{"compound": "amorphous InGaZnO4", "system": "O atom (neighbours Zn at 1.97 Å (which has 4 O), Zn at 2.03 Å (4 O), In at 2.11 Å (6 O), In at 2.19 Å (6 O)), defect-free, quenched sample 1, 1 eV broadening, energy scale calibrated to ZnO's measured peak", "method": "LAK with a full core hole on r2SCAN geometries", "remark": "such values missed their lab check; a learned potential made the glass", "onset of the O K-edge absorption (where the cross-section reaches 0.25 Mb) [eV]": 531.47, "centroid of the O K-edge absorption (over 528 to 548 eV) [eV]": 538.62, "peak energy of the O K-edge absorption (1st of 3 peaks) [eV]": 533.7, "peak energy of the O K-edge absorption (2nd of 3 peaks) [eV]": 538.9, "peak energy of the O K-edge absorption (3rd of 3 peaks) [eV]": 542.3}